Simulation summary

With LAK on r²SCAN geometries, we obtain for a Zn atom (bonded to 3 O; 3.21 Å from the defect) at an O vacancy (charge +2; the missing O was bonded to 2 In and 1 Zn; nearest metals Zn at 2.8 Å, In at 2.9 Å, Zn at 3.2 Å, In at 3.3 Å and Ga at 3.6 Å) in low-density a-InGaZnO$_4$ (ρ = 5.53 g/cm³) (remark: such values missed their lab check; a learned potential made the glass) a ⁶⁷Zn C_Q of 47.9 MHz.